Simulation summary

| compound | symmetry | theory | DOS within ~0.2 eV of E_F [states/eV per atom] | average band velocity magnitude at E_F [10⁵ m/s] |
|---|---|---|---|---|
| L10 AuCu | No. 123 | HSEsol | 0.203 | 12.16 |